Calculated properties

Within r2SCAN+rVV10 shifted to the HSE06 gap, AgBiCaSr (F-43m, #216) is found to have a 589 nm absorption coefficient due to k-conserving transitions of 38 per μm and a theoretical maximum power conversion efficiency of a 0.5 μm thick solar cell from direct absorption of 0.6 %.
Cu2O5Sc2Se2Sr3 (I4/mmm, #139) was studied in r2SCAN with spin–orbit coupling, where its VB spin splitting equals 0.00 meV, its α (VB spin splitting) equals 0.00 eV Å, its conduction-band spin splitting Δc equals 0.00 meV and its CB spin-splitting coefficient α equals 0.00 eV Å.